Computed values

Within r2SCAN+rVV10, the hydroxylated bixbyite In2O3(111) surface bearing 3.4 bridging OH/nm², after 2.3 OH/nm² were substituted by Br (1.78 nm² surface cell) (remark: from a provisional projection) is found to have an average ICOHP of the Br-In bonds for added Br coordinated to 2 In of -2.71 eV and a mean ICOBI per Br–In bond, added Br with 2 In neighbors of 0.41.